DFT results

Formula, Space group, Functional, Electronic density of states near the Fermi level (within about 0.4 eV) [states/eV per atom]
VS, Cmcm, DFT (PBEsol), 0.732
VW3O8, Imm2, DFT (PBEsol), 0.339